Relaxed structures from a DFT study of interstitial O near the interface of amorphous HfO2 on amorphous In3GaZn2O8

They can include metastable forms and reference structures, such as a clean host or a free molecule. Learned potentials proposed many of the starting structures, and made any amorphous part.

A periodic cell (Ga10Hf40In30O161Zn20), relaxed in r2SCAN:
261
Lattice="11 0 0 0 11 0 0 0 26.6804" pbc="T T T"
O 7.975 0.882 -0.002
O 5.246 3.351 0.23
O 4.285 5.794 0.281
In 1.75 9.267 0.254
O 5.083 10.935 0.486
Ga 0.927 4.087 0.728
O 3.498 8.278 0.719
O 10.535 5.37 0.91
In 9.631 1.895 0.963
O 0.474 7.742 1.084
Zn 5.005 1.712 1.177
O 7.032 5.371 1.445
Zn 6.936 7.423 1.476
O 7.414 9.623 1.504
O 8.907 7.347 1.585
In 9.62 9.403 1.793
O 0.592 2.635 1.92
O 0.7 10.178 1.895
O 1.975 5.031 2.002
In 4.842 9.487 1.99
In 1.824 0.941 2.072
Zn 5.792 4.048 2.104
In 3.668 6.49 2.109
Zn 7.239 0.387 2.332
In 8.891 5.25 2.351
Ga 0.748 6.428 2.393
O 9.258 0.412 2.47
O 3.53 2.099 2.487
O 6.424 2.205 2.525
O 9.138 3.19 2.775
O 5.382 7.599 2.77
O 3.11 10.381 2.959
Zn 3.074 3.783 3.33
O 2.122 7.315 3.296
O 4.65 4.979 3.388
O 5.768 10.663 3.563
O 10.532 5.897 3.665
In 1.526 9.21 3.72
Zn 4.238 0.814 3.874
O 10.267 9.084 3.894
Zn 7.686 2.461 3.962
In 0.002 3.409 3.98
O 0.701 1.264 4.24
O 7.934 5.615 4.265
In 9.938 0.134 4.512
In 5.795 6.506 4.623
In 9.251 7.364 4.676
O 1.875 3.911 4.812
O 7.991 0.672 4.932
O 7.284 8.068 4.86
In 6.639 9.906 5.337
O 3.499 1.338 5.514
O 7.065 3.087 5.703
O 9.814 3.651 5.653
O 3.856 6.884 5.67
O 1.857 9.258 5.771
Ga 8.104 4.638 5.873
In 1.539 1.188 6.224
In 2.615 5.256 6.223
O 6.32 5.493 6.366
O 4.746 9.696 6.357
O 10.673 0.048 6.509
Ga 3.37 8.437 6.528
O 9.899 7.936 6.559
Ga 4.253 0.398 6.924
Zn 5.501 3.58 6.881
In 7.632 1.411 6.952
Zn 0.322 9.172 6.973
O 7.475 10.338 7.21
O 5.57 1.558 7.421
O 3.821 4.219 7.51
O 8.822 5.31 7.466
O 1.015 5.536 7.468
In 10.584 3.98 7.673
O 2.718 0.304 7.907
O 0.854 2.263 7.925
Ga 9.142 7.054 7.944
O 9.076 2.318 8.084
Zn 6.356 6.065 8.168
O 2.861 8.081 8.276
In 10.318 0.578 8.558
O 6.33 4.079 8.809
O 7.532 7.556 8.752
O 0.494 9.757 8.855
Zn 1.47 6.725 8.965
In 7.026 9.681 9.102
O 10.417 7.023 9.286
Zn 5.418 1.314 9.429
Zn 2.138 1.933 9.352
In 2.632 9.798 9.513
In 4.309 4.46 9.56
O 4.966 10.377 9.597
O 7.284 1.185 9.708
In 8.017 3.351 9.745
O 9.056 10.027 9.733
O 10.046 4.24 9.799
O 5.27 6.431 9.818
O 3.986 2.441 9.893
O 2.643 5.646 10.234
Ga 10.511 8.797 10.251
O 10.437 1.204 10.513
O 2.315 0.451 10.742
O 1.35 8.024 10.702
Ga 9.798 5.908 10.776
In 7.005 7.065 10.999
In 3.75 7.21 11.077
O 1.653 2.963 11.193
O 8.002 5.26 11.162
O 6.646 9.097 11.179
In 8.539 0.562 11.251
O 9.163 7.661 11.329
In 10.604 3.037 11.586
O 3.546 9.159 11.617
Ga 5.147 10.134 11.565
Zn 0.764 0.389 11.846
O 8.492 2.692 11.763
In 3.554 1.924 11.935
O 4.053 4.079 12.091
In 2.028 4.795 12.109
O 10.805 9.695 12.068
O 5.43 0.895 12.233
O 10.869 5.25 12.174
O 5.378 6.774 12.533
In 1.35 8.36 12.782
Zn 8.044 4.215 12.891
O 10.806 1.512 13.148
In 9.127 8.8 13.095
O 8.079 10.71 13.051
O 2.565 6.594 13.204
Ga 4.982 5.113 13.256
O 2.596 1.001 13.571
O 5.21 9.868 13.694
O 6.395 4.104 13.795
O 10.71 7.523 13.873
O 1.213 3.931 13.959
Zn 5.861 8.052 13.98
O 7.714 7.698 14.054
Hf 6.354 0.438 14.218
Zn 3.378 10.38 14.335
O 9.198 4.603 14.397
Hf 10.975 5.607 14.369
Zn 9.757 0.717 14.66
Hf 1.164 2.036 14.687
O 2.236 8.785 14.678
O 4.309 5.304 14.995
O 5.182 1.942 15.09
Hf 3.131 6.997 15.339
O 8.064 0.446 15.4
O 0.461 10.944 15.368
Zn 8.277 6.727 15.56
O 10.407 2.42 15.669
O 4.888 7.99 15.67
Hf 5.802 3.907 15.766
O 1.481 5.923 15.832
O 2.448 2.4 16.22
O 9.991 5.973 16.243
O 5.851 10.795 16.201
O 3.099 10.745 16.289
O 7.47 2.815 16.372
Hf 9.239 3.879 16.402
O 6.932 5.467 16.371
Hf 1.35 9.748 16.651
Hf 4.33 1.223 16.853
O 7.628 7.963 17.035
Hf 5.799 8.952 17.202
Hf 7.765 0.927 17.322
O 2.496 7.844 17.281
O 4.652 3.416 17.351
O 10.788 8.312 17.359
O 0.118 4.117 17.575
Hf 0.636 6.443 17.646
O 9.462 10.703 17.658
Hf 1.998 3.327 17.904
O 8.617 4.664 18.189
O 9.193 2.083 18.288
Hf 7.064 6.031 18.338
Hf 9.027 8.824 18.321
O 5.94 1.301 18.351
O 5.295 7.4 18.422
O 4.472 9.925 18.52
O 7.208 10.038 18.532
O 1.259 10.684 18.461
O 3.33 1.89 18.663
O 2.172 5.197 18.697
O 0.845 2.146 19.11
Hf 10.443 0.577 19.242
Hf 3.577 8.161 19.345
Hf 10.043 3.694 19.409
O 5.988 4.816 19.352
Hf 5.211 3.016 19.459
O 10.661 5.885 19.48
O 8.332 7.203 19.476
O 1.46 7.728 19.712
Hf 2.462 0.649 20.041
O 9.986 9.491 19.994
Hf 5.886 10.719 20.05
O 6.736 2.454 20.645
Hf 1.508 5.793 20.616
O 3.604 6.608 20.644
O 4.464 1.042 20.715
O 9.773 1.974 20.748
O 8.685 4.535 20.683
O 2.698 9.706 20.711
O 5.075 9.052 20.901
O 0.606 0.189 20.994
O 0.457 4.009 21.022
O 4.173 3.722 21.08
Hf 9.289 6.373 21.121
Hf 0.686 9.076 21.186
O 7.319 10.666 21.4
O 2.236 1.93 21.664
O 0.082 7.004 21.857
Hf 7.562 3.558 22.003
Hf 0.284 2.159 22.086
O 8.02 7.612 22.085
Hf 4.352 5.494 22.199
O 6.378 5.174 22.391
O 2.224 5.663 22.499
Hf 4.001 2.164 22.598
Hf 3.911 9.123 22.582
Hf 8.215 9.536 22.674
O 1.967 8.567 22.805
O 10.229 9.404 22.789
O 4.173 0.033 23.089
O 8.834 5.332 23.07
O 6.084 2.374 23.207
O 4.854 7.359 23.26
O 8.801 2.66 23.401
O 3.911 4.057 23.556
O 0.603 0.693 23.72
O 0.4 3.26 23.802
Hf 7.239 6.581 23.78
Hf 1.356 6.876 23.826
O 7.31 8.614 24.269
O 8.636 10.896 24.257
O 3.207 1.822 24.539
O 5.845 2.802 24.639
Hf 9.738 4.218 24.616
Hf 10.525 10.258 24.694
Hf 7.58 1.689 24.85
O 3.762 9.196 24.839
O 6.176 0.125 24.905
O 10.935 5.919 24.905
O 5.763 5.731 25.003
O 2.831 6.314 24.982
Hf 4.155 0.112 25.227
O 0.6 8.512 25.233
Hf 1.208 1.897 25.282
O 8.419 6.197 25.48
Hf 4.027 4.264 25.584
Hf 4.485 7.373 25.597
O 8.231 3.434 25.796
Hf 7.286 9.833 26.085
O 10.85 0.575 26.203
O 10.717 3.125 26.204
O 2.26 3.542 26.239
O 9.303 9.129 26.224
Zn 6.959 4.807 26.293
Hf 10.059 7.115 26.375
O 2.409 0.318 26.496
O 6.086 8.226 26.541

A periodic cell (Ga10Hf40In30O161Zn20), relaxed in r2SCAN:
261
Lattice="11 0 0 0 11 0 0 0 26.6804" pbc="T T T"
O 7.867 0.891 -0.002
In 1.825 9.181 0.183
O 4.168 5.509 0.324
O 5.021 4.323 0.522
O 5.176 10.83 0.463
O 3.528 8.117 0.715
Ga 0.868 4.062 0.768
In 9.572 1.845 0.943
O 10.543 5.364 0.954
O 0.551 7.691 1.048
Zn 5.164 1.718 1.088
O 7.449 9.58 1.541
O 7.096 5.427 1.571
O 8.986 7.359 1.611
Zn 7.011 7.478 1.556
In 9.659 9.416 1.771
O 0.735 10.146 1.82
In 1.896 0.911 1.879
O 0.603 2.571 1.909
In 4.868 9.431 1.948
O 1.976 5.012 2.022
In 3.658 6.478 2.199
Zn 7.245 0.362 2.3
O 3.612 2.087 2.356
O 6.489 2.279 2.425
Zn 5.938 4.126 2.406
In 8.959 5.263 2.417
Ga 0.762 6.429 2.409
O 9.256 0.408 2.474
O 9.169 3.182 2.782
O 5.381 7.575 2.812
O 3.13 10.366 2.874
Zn 3.08 3.716 3.281
O 2.114 7.329 3.337
O 4.618 4.99 3.497
O 5.775 10.691 3.522
O 10.563 5.935 3.709
In 1.533 9.251 3.691
Zn 4.205 0.796 3.815
O 10.295 9.101 3.885
Zn 7.739 2.435 3.952
In 0.035 3.322 3.991
O 0.704 1.224 4.263
O 7.95 5.633 4.3
In 9.94 0.119 4.527
In 5.805 6.552 4.69
In 9.275 7.39 4.686
O 1.903 3.882 4.781
O 7.307 8.101 4.848
O 7.994 0.681 4.924
In 6.633 9.934 5.31
O 3.5 1.315 5.47
O 9.829 3.631 5.647
O 7.068 3.091 5.671
O 3.855 6.897 5.682
O 1.86 9.308 5.752
Ga 8.126 4.63 5.878
In 1.545 1.138 6.231
In 2.622 5.241 6.193
O 4.749 9.698 6.326
O 6.335 5.493 6.389
O 10.652 0.033 6.528
Ga 3.357 8.456 6.517
O 9.911 7.944 6.572
Ga 4.266 0.405 6.894
Zn 5.51 3.59 6.875
In 7.633 1.42 6.953
Zn 0.338 9.172 6.984
O 7.46 10.347 7.194
O 5.569 1.571 7.406
O 3.827 4.223 7.498
O 8.843 5.301 7.466
O 1.028 5.524 7.451
In 10.6 3.969 7.673
O 2.741 0.299 7.893
O 0.859 2.244 7.922
Ga 9.15 7.047 7.947
O 9.078 2.323 8.081
Zn 6.361 6.061 8.189
O 2.84 8.092 8.258
In 10.314 0.574 8.567
O 6.332 4.074 8.81
O 7.54 7.553 8.75
O 0.507 9.761 8.864
Zn 1.474 6.717 8.952
In 7.031 9.679 9.091
O 10.427 7.016 9.285
Zn 5.417 1.313 9.419
Zn 2.135 1.936 9.355
In 2.645 9.8 9.514
In 4.305 4.458 9.553
O 4.973 10.377 9.585
O 7.286 1.183 9.696
In 8.021 3.352 9.746
O 9.059 10.024 9.726
O 10.053 4.236 9.801
O 5.267 6.429 9.824
O 3.986 2.44 9.888
O 2.639 5.641 10.227
Ga 10.519 8.794 10.254
O 10.431 1.201 10.52
O 2.313 0.454 10.738
O 1.347 8.012 10.711
Ga 9.803 5.906 10.776
In 7.005 7.066 11.007
In 3.741 7.202 11.087
O 1.65 2.961 11.193
O 8.006 5.261 11.158
O 6.654 9.099 11.169
In 8.53 0.559 11.251
O 9.169 7.66 11.327
In 10.601 3.033 11.592
O 3.548 9.161 11.59
Ga 5.152 10.13 11.558
Zn 0.764 0.387 11.849
O 8.486 2.69 11.762
In 3.555 1.922 11.934
O 4.048 4.079 12.087
In 2.023 4.792 12.109
O 10.805 9.694 12.071
O 5.431 0.894 12.224
O 10.866 5.246 12.18
O 5.376 6.778 12.532
In 1.338 8.349 12.788
Zn 8.049 4.217 12.893
O 8.074 10.704 13.05
In 9.124 8.798 13.095
O 10.802 1.51 13.151
O 2.568 6.592 13.201
Ga 4.975 5.116 13.252
O 2.594 0.997 13.57
O 5.199 9.858 13.672
O 6.394 4.114 13.784
O 10.701 7.514 13.879
O 1.212 3.93 13.961
Zn 5.856 8.05 13.988
O 7.709 7.694 14.051
Hf 6.346 0.431 14.213
Zn 3.372 10.37 14.334
O 9.194 4.599 14.406
Hf 10.968 5.599 14.381
Zn 9.752 0.723 14.668
Hf 1.161 2.034 14.689
O 2.228 8.776 14.679
O 4.306 5.307 14.99
O 5.184 1.945 15.074
Hf 3.124 6.992 15.348
O 8.054 0.455 15.399
O 0.454 10.944 15.368
Zn 8.274 6.731 15.563
O 10.41 2.428 15.672
O 4.88 7.986 15.674
Hf 5.809 3.912 15.754
O 1.474 5.92 15.847
O 2.439 2.404 16.223
O 5.826 10.775 16.17
O 9.982 5.97 16.255
O 3.087 10.738 16.285
O 7.467 2.821 16.373
Hf 9.237 3.881 16.424
O 6.931 5.471 16.371
Hf 1.338 9.746 16.656
Hf 4.314 1.229 16.829
O 7.618 7.967 17.037
Hf 5.788 8.957 17.205
Hf 7.762 0.936 17.32
O 4.651 3.425 17.329
O 2.493 7.846 17.297
O 10.781 8.306 17.365
O 0.101 4.124 17.594
Hf 0.625 6.436 17.667
O 9.456 10.702 17.654
Hf 1.977 3.33 17.912
O 8.597 4.664 18.212
O 5.911 1.289 18.294
O 9.199 2.089 18.274
Hf 7.052 6.043 18.339
Hf 9.021 8.825 18.326
O 5.285 7.412 18.433
O 4.465 9.923 18.533
O 7.202 10.046 18.525
O 1.257 10.687 18.458
O 3.329 1.899 18.655
O 2.154 5.193 18.719
O 0.846 2.143 19.118
Hf 10.442 0.575 19.237
O 5.963 4.837 19.348
Hf 3.557 8.175 19.348
Hf 5.217 3.019 19.404
Hf 10.011 3.697 19.438
O 10.648 5.883 19.502
O 8.321 7.206 19.481
O 1.449 7.731 19.731
Hf 2.461 0.664 20.045
O 9.994 9.497 19.983
Hf 5.893 10.724 20.047
O 6.79 2.418 20.479
Hf 1.5 5.795 20.648
O 3.596 6.602 20.627
O 4.479 1.051 20.701
O 9.778 1.964 20.741
O 8.678 4.511 20.742
O 2.685 9.714 20.726
O 5.064 9.088 20.947
O 0.604 0.191 20.996
O 0.464 4.011 21.033
O 4.229 3.72 21.071
Hf 9.267 6.363 21.136
Hf 0.67 9.08 21.201
O 7.325 10.668 21.395
O 2.253 1.947 21.649
O 0.077 6.998 21.868
Hf 7.46 3.442 21.988
Hf 0.297 2.155 22.069
O 7.999 7.625 22.089
Hf 4.391 5.527 22.162
O 6.398 5.182 22.378
Hf 4.1 2.173 22.543
O 2.264 5.659 22.544
Hf 3.878 9.174 22.617
Hf 8.161 9.546 22.714
O 1.947 8.582 22.829
O 10.177 9.405 22.796
O 4.095 0.102 23.113
O 8.863 5.38 23.086
O 6.112 2.318 23.191
O 4.788 7.362 23.254
O 8.749 2.641 23.39
O 4.063 4.077 23.559
O 0.564 0.675 23.706
O 0.328 3.251 23.81
Hf 7.275 6.555 23.782
Hf 1.333 6.873 23.849
O 7.304 8.564 24.316
O 8.599 10.935 24.273
O 3.103 1.963 24.473
Hf 9.619 4.213 24.61
Hf 10.464 10.261 24.698
Hf 7.338 1.705 24.761
O 6.17 10.975 24.784
O 10.929 5.885 24.922
O 3.859 9.246 24.858
O 5.788 5.789 25.028
O 2.753 6.493 25.123
Hf 4.199 0.265 25.229
Hf 1.079 1.917 25.238
O 0.557 8.511 25.223
Hf 3.952 3.795 25.491
O 8.452 6.163 25.514
Hf 4.511 7.378 25.489
O 7.938 3.491 25.629
O 5.223 2.209 25.855
Hf 7.231 9.818 26.107
O 10.822 0.582 26.21
O 10.564 3.14 26.219
O 9.283 9.124 26.23
O 2.162 3.443 26.289
Zn 6.978 4.984 26.387
Hf 10.091 7.116 26.38
O 2.43 0.287 26.459
O 6.066 8.171 26.619

A periodic cell (Ga10Hf40In30O161Zn20), relaxed in r2SCAN:
261
Lattice="11 0 0 0 11 0 0 0 26.6804" pbc="T T T"
In 1.757 9.265 0.221
O 4.362 5.777 0.297
O 5.154 10.802 0.498
O 3.478 8.244 0.729
Ga 0.814 4.057 0.754
O 10.505 5.371 0.919
In 9.613 1.81 0.958
O 0.469 7.742 1.093
Zn 5.107 1.599 1.223
O 7.022 5.344 1.461
Zn 6.954 7.434 1.511
O 7.458 9.597 1.544
O 8.91 7.324 1.606
In 9.649 9.374 1.793
O 0.588 2.59 1.921
O 0.722 10.169 1.89
In 1.87 0.93 1.995
O 1.955 5.018 1.972
In 4.829 9.447 2.018
In 3.664 6.473 2.101
Zn 5.885 4.061 2.281
Zn 7.269 0.338 2.376
O 3.595 2.102 2.423
In 8.893 5.242 2.361
Ga 0.748 6.427 2.399
O 9.272 0.387 2.494
O 6.481 2.238 2.458
O 9.152 3.178 2.777
O 5.377 7.575 2.793
O 3.117 10.385 2.966
Zn 3.05 3.765 3.286
O 2.13 7.303 3.302
O 4.628 4.967 3.41
O 5.767 10.686 3.568
O 10.533 5.893 3.673
In 1.53 9.205 3.712
Zn 4.209 0.806 3.89
O 10.28 9.069 3.899
Zn 7.737 2.44 3.966
In 0.002 3.372 3.995
O 0.701 1.257 4.268
O 7.917 5.606 4.265
In 9.952 0.109 4.531
In 5.781 6.52 4.656
In 9.251 7.354 4.677
O 1.877 3.915 4.782
O 7.998 0.665 4.928
O 7.285 8.069 4.865
In 6.636 9.906 5.344
O 3.497 1.346 5.526
O 7.05 3.076 5.681
O 9.799 3.633 5.655
O 3.848 6.883 5.679
O 1.85 9.264 5.767
Ga 8.093 4.628 5.873
In 1.534 1.157 6.244
In 2.607 5.243 6.216
O 4.738 9.695 6.346
O 6.313 5.481 6.374
O 10.661 0.028 6.528
Ga 3.359 8.438 6.532
O 9.895 7.927 6.561
Ga 4.254 0.395 6.934
Zn 5.492 3.57 6.884
In 7.628 1.411 6.953
Zn 0.322 9.156 6.985
O 7.47 10.339 7.212
O 5.569 1.556 7.428
O 3.814 4.216 7.508
O 8.816 5.301 7.462
O 1.008 5.522 7.462
In 10.575 3.968 7.68
O 2.716 0.286 7.909
O 0.847 2.25 7.932
Ga 9.136 7.045 7.946
O 9.069 2.311 8.088
Zn 6.354 6.051 8.181
O 2.842 8.077 8.272
In 10.305 0.565 8.572
O 6.325 4.067 8.81
O 7.526 7.549 8.75
O 0.49 9.748 8.864
Zn 1.462 6.711 8.965
In 7.022 9.674 9.107
O 10.41 7.01 9.286
Zn 5.416 1.309 9.443
Zn 2.122 1.929 9.366
In 2.627 9.787 9.525
In 4.301 4.452 9.563
O 4.967 10.373 9.593
O 7.284 1.179 9.716
O 9.05 10.019 9.739
In 8.009 3.341 9.757
O 10.038 4.229 9.804
O 5.263 6.42 9.825
O 3.977 2.433 9.892
O 2.633 5.636 10.233
Ga 10.506 8.786 10.259
O 10.428 1.197 10.524
O 2.305 0.446 10.746
O 1.334 8.01 10.71
Ga 9.792 5.899 10.78
In 6.998 7.056 11.008
In 3.741 7.193 11.094
O 1.644 2.956 11.197
O 7.996 5.252 11.166
O 6.643 9.089 11.178
In 8.531 0.553 11.266
O 9.159 7.653 11.332
In 10.596 3.028 11.6
O 3.539 9.151 11.596
Ga 5.143 10.124 11.57
O 8.484 2.685 11.775
Zn 0.759 0.381 11.859
In 3.549 1.917 11.939
O 4.047 4.075 12.09
In 2.019 4.787 12.114
O 10.797 9.688 12.076
O 5.425 0.891 12.229
O 10.859 5.238 12.181
O 5.375 6.77 12.537
In 1.338 8.347 12.789
Zn 8.043 4.211 12.905
In 9.121 8.789 13.102
O 8.07 10.696 13.062
O 10.799 1.503 13.158
O 2.568 6.589 13.197
Ga 4.971 5.11 13.26
O 2.592 0.992 13.573
O 5.198 9.857 13.675
O 6.389 4.11 13.799
O 10.702 7.507 13.878
O 1.211 3.925 13.962
Zn 5.855 8.047 13.989
O 7.707 7.688 14.059
Hf 6.345 0.432 14.222
Zn 3.372 10.368 14.34
O 9.193 4.594 14.414
Hf 10.967 5.593 14.382
Zn 9.755 0.717 14.682
Hf 1.162 2.028 14.695
O 2.23 8.775 14.676
O 4.302 5.307 14.997
O 5.186 1.946 15.089
O 8.053 0.466 15.408
Hf 3.124 6.997 15.351
O 0.457 10.942 15.379
Zn 8.274 6.728 15.572
O 10.415 2.428 15.677
O 4.882 7.986 15.678
Hf 5.803 3.915 15.771
O 1.476 5.916 15.842
O 2.444 2.394 16.225
O 5.827 10.775 16.172
O 9.986 5.971 16.256
O 3.091 10.736 16.288
O 7.466 2.829 16.388
Hf 9.242 3.878 16.434
O 6.926 5.476 16.383
Hf 1.345 9.749 16.674
Hf 4.318 1.224 16.842
O 7.628 7.97 17.042
Hf 5.797 8.957 17.204
Hf 7.77 0.945 17.331
O 4.637 3.431 17.343
O 2.485 7.846 17.289
O 10.783 8.309 17.377
O 0.118 4.133 17.596
Hf 0.631 6.439 17.659
O 9.464 10.711 17.663
Hf 2 3.338 17.908
O 8.611 4.675 18.217
O 5.917 1.296 18.306
O 9.219 2.104 18.262
Hf 7.06 6.044 18.349
Hf 9.024 8.833 18.334
O 5.294 7.416 18.436
O 4.473 9.93 18.523
O 7.208 10.053 18.524
O 1.267 10.692 18.472
O 3.339 1.903 18.668
O 2.171 5.202 18.717
O 0.869 2.158 19.123
Hf 10.461 0.589 19.236
O 5.964 4.838 19.348
Hf 5.216 3.022 19.433
Hf 10.031 3.705 19.44
Hf 3.586 8.182 19.369
O 10.669 5.899 19.509
O 8.333 7.211 19.485
O 1.474 7.744 19.751
O 9.997 9.508 19.995
Hf 5.889 10.737 20.041
Hf 2.477 0.697 20.08
O 6.812 2.439 20.478
Hf 1.524 5.798 20.639
O 3.618 6.596 20.636
O 4.492 1.069 20.721
O 9.799 1.974 20.725
O 8.696 4.525 20.74
O 2.698 9.738 20.737
O 5.062 9.081 20.917
O 0.613 0.208 21.006
O 0.475 4.021 21.039
O 4.261 3.726 21.125
Hf 9.287 6.369 21.139
Hf 0.682 9.104 21.194
O 7.322 10.681 21.386
O 2.271 1.956 21.695
O 0.099 6.995 21.896
Hf 7.469 3.468 21.986
Hf 0.299 2.17 22.087
O 8.023 7.645 22.079
Hf 4.409 5.54 22.192
O 6.418 5.221 22.367
O 2.266 5.668 22.539
Hf 4.121 2.187 22.633
Hf 3.882 9.189 22.597
Hf 8.188 9.564 22.687
O 1.942 8.604 22.83
O 10.206 9.406 22.796
O 4.184 0.087 23.122
O 8.882 5.404 23.087
O 6.155 2.348 23.207
O 8.831 2.652 23.327
O 4.75 7.421 23.251
O 4.053 4.095 23.617
O 0.563 0.69 23.718
O 0.395 3.266 23.822
Hf 7.289 6.604 23.777
Hf 1.313 6.898 23.799
O 7.298 8.628 24.287
O 8.617 10.943 24.255
O 3.132 1.87 24.505
Hf 9.674 4.207 24.571
Hf 7.421 1.725 24.745
Hf 10.48 10.259 24.696
O 6.161 0.064 24.863
O 5.754 5.873 24.947
O 10.939 5.909 24.909
O 3.746 9.268 24.884
O 2.798 6.339 25.052
O 0.585 8.505 25.232
Hf 4.168 0.223 25.255
Hf 1.155 1.895 25.256
Hf 3.708 4.485 25.526
O 8.421 6.221 25.505
O 7.992 3.521 25.559
Hf 4.52 7.464 25.584
O 5.529 2.147 25.976
Hf 7.271 9.872 26.121
O 10.889 0.534 26.223
O 10.568 3.098 26.209
O 2.128 3.546 26.248
O 9.294 9.126 26.229
Zn 6.869 4.931 26.275
Hf 10.06 7.112 26.366
O 2.447 0.358 26.552
O 5.244 3.493 26.562
O 6.093 8.219 26.588
O 7.971 0.877 26.654
